Simulation summary

Task: estimate the r2SCAN+rVV10 result for Ir_3/(2×1)-O/Mo(110) (θ_O = 0.5 ML, O at 3-fold hollow sites) (lowest-energy configuration found, surface reaction allowed) (remark: may include a change of the surface itself; it reacts with the surface, and a lower structure may well be missing).
Answer: minimum Ir-Ir interatomic distance in the cluster 2.71 Å, minimum distance to surface Mo atoms 2.42 Å, Bader net charge on the supported cluster (positive = electron-deficient) -2.07 e, net Hirshfeld spin moment of the cluster 0.0 μ_B and adhesion energy relative to the free cluster frozen in its supported geometry (positive = bound) 15.02 eV

Q: What does PBE0-D3(BJ) give for the gas-phase reaction Al(EtCp)Cl2 → Al(cyclo[C(CH2)CHCHCHCH])Cl2 + CH3 (remark: not checked against measurements)?
A: The enthalpy of reaction at 298 K is 325.8 kJ/mol and the ΔrS at 298 K, 1 bar is 170 J/(mol K).

Q: What does r2SCAN with HSE06 band edges give for Ce on Zr's site in monoclinic ZrO2 (P21/c) (remark: less sure for a partly filled d or f shell; the carriers may be the host's own; a charge may not be stable; the host's gap may be too narrow; not checked against measurements)?
A: The (2+/0) CTL above the VBM is 0.45 eV and the (2+/0) CTL below the CBM is 4.75 eV.

Task: estimate the PBEsol (partly with r2SCAN force constants) + T-matrix and Boltzmann transport result for As on P's site in zinc-blende InP (F-43m) (neutral, 1e20 defects/cm³, 300 K, relaxation-time approximation) (remark: the same calculation in r2SCAN missed its lab check).
Answer: frequency below which phonons carry 50% of the heat 1.3 THz and mean free path below which phonons carry 50% of the heat 400 nm

Q: What does PBE0-D3(BJ)//ωB97X-D3(BJ) give for the gas-phase dissociative electron attachment e⁻ + Hacnac → CH3NHC(CH3)CHCO⁻ + CH3 (parent molecule: 4-methylamino-3-penten-2-one) (remark: not checked against measurements; a ground state's spin is unsure)?
A: The 0 K thermochemical threshold energy is 3.75 eV.

Task: estimate the DD-r2SCAN result for a missing O atom (VO) in sinoite (Si<sub>2</sub>N<sub>2</sub>O) (spin-polarized, total moment 0 μB at charge state +2 and 1 μB at charge state +1) (remark: one charge is never the lowest (negative U)).
Answer: (2+/1+) CTL above the VBM 2.55 eV and (2+/1+) CTL below the CBM 5.50 eV

Q: What does harmonic transition-state theory on r2SCAN+rVV10//rev-vdW-DF2 give for the reaction Ta(Cp)* → Ta(cyclo[CCHCHCHCH])* + H* on Si-terminated TaSi2(10-12) (remark: the same calculation in rev-vdW-DF2 missed its lab check on barriers)?
A: The log10(k<sub>1</sub>/s⁻¹), forward step, T = 200 °C is -5.5, the log10(k<sub>1</sub>/s⁻¹), forward step, T = 300 °C is -2.3, the log10(k<sub>1</sub>/s⁻¹), forward step, T = 400 °C is -0.1 and the log10 of the backward rate constant in site⁻¹ s⁻¹ at 300 °C and unit coverages is -0.7.

Task: estimate the transition-state theory on rev-vdW-DF2//r2SCAN+rVV10 result for the reaction GeH3SiH3(g) → GeH2SiH3* + H* (dissociative adsorption) at the two atoms of one dimer (bare Si and bare Si) on clean Si(001)-(2×1) surface (2.36 nm² supercell) (remark: r2SCAN+rVV10 missed its lab check on barriers).
Answer: log10 k for the surface reaction of the adsorbed reactant (k in s⁻¹, 800 °C) 11.1 and log10 k for the surface reaction of the adsorbed reactant (k in s⁻¹, 1000 °C) 11.3

Q: What does rev-vdW-DF2 give for BH2F adsorbed on Ir(211) (remark: a bond is so stretched that an adsorbate may be little more than its pieces; some starts fell apart, so it may be short-lived)?
A: The minimum bond length from adsorbed-species boron to surface iridium is 2.19 Å, the minimum bond length from adsorbed-species hydrogen to surface iridium is 1.66 Å, the boron–hydrogen bond length in the adsorbate is 1.21 Å and the boron–fluorine bond length in the adsorbate is 1.42 Å.

Q: What does r2SCAN molecular dynamics give for the recoil ejection of CuF from the surface of clean Cu(111) + 4.6 F/nm² (kick along the outward normal to the group CuF as a whole with ligands that it shared with its neighbours, which has 9 Cu-Cu and 2 F-Cu bonds to the surface and whose Cu lies 1.45 Å below the highest atom, 0.66 nm² cell at 0 K, one trajectory after a recoil of 5.387 eV) (remark: may be off, as the trajectory didn't conserve energy well)?
A: The largest displacement of any substrate atom when the CuF fragment breaks free of the surface is 0.24 Å.

Q: What does RPBE//rev-vdW-DF2 give for the reaction CH3NH* → CH3* + NH* on Ni/Si-terminated NiSi(111)?
A: The E<sub>a</sub> from the adsorbed reactant is 2.12 eV.

Q: What does RPBE//rev-vdW-DF2 give for the O-transfer step from adsorbed RuO(CH<sub>2</sub>CHCHCH<sub>2</sub>) to the Ru(10-11) surface, RuO(CH<sub>2</sub>CHCHCH<sub>2</sub>)* → Ru(CH<sub>2</sub>CHCHCH<sub>2</sub>)* + O* (remark: this method puts whole depositions too far uphill)?
A: The ΔE<sub>rxn</sub> (species adsorbed separately) is -0.29 eV.

Task: estimate the B3LYP-D4/C-PCM result for the second intermediate in the aqueous cleavage of the Ge-Si bond of Ge(SiH3)(OH)2-SiH3 (a cluster model of SiGe) by HF2⁻ with NH4⁺ (3 further explicit waters, etchant at 1 mol/L, its parts already together, associative path; at this point: with the bond broken and a new group on the center).
Answer: Ge(central)–Si(leaving) bond length 3.921 Å, Ge–F bond distance (new bond) 1.804 Å and entering group–reaction centre–leaving group bond angle 148 degrees

Task: estimate the HSE06 on r2SCAN geometries result for an O atom (bonded to 4 Zn; 3.91 Å from the defect) at interstitial H (charge -1; as H on metal; nearest metals Ga at 1.5 Å, Zn at 2.2 Å, Zn at 2.3 Å, Zn at 2.9 Å and Zn at 3.4 Å) in amorphous ternary oxide containing gallium and zinc in a mole ratio of 1 to 2 (remark: such values missed their lab check; a learned potential made the glass; usually not the lowest form at this charge).
Answer: NQCC C_Q for ¹⁷O 1.97 MHz

Q: What does HSE06 on r2SCAN geometries give for an O atom (bonded to 2 In and 1 Ga; to 2 In and 2 Ga without the defect; 3.28 Å from the defect) at an O vacancy holding one H (charge +1; as H on metal; the missing O was bonded to 1 Ga and 3 Zn; nearest metals Zn at 1.8 Å, Zn at 1.9 Å, Zn at 2.6 Å, Ga at 3.0 Å and In at 3.4 Å) in amorphous form of InGaZnO<sub>4</sub> (remark: such values missed their lab check; a learned potential made the glass)?
A: The NQCC C_Q for ¹⁷O is 4.49 MHz.

Task: estimate the r2SCAN ΔSCF result for a-InGaZnO (In:Ga:Zn = 3:1:2) (defect-free, melt-quenched sample 2) (remark: such values missed their lab check; a learned potential made the glass).
Answer: change in mean BE(O 1s) − mean BE(In 3d) vs. crystalline In<sub>2</sub>O<sub>3</sub> 0.00 eV, change in mean [BE(O 1s) − BE(Ga 2p)] vs. crystalline β-Ga<sub>2</sub>O<sub>3</sub> -0.47 eV and change in mean BE(O 1s) − mean BE(Zn 2p) vs. crystalline ZnO -0.35 eV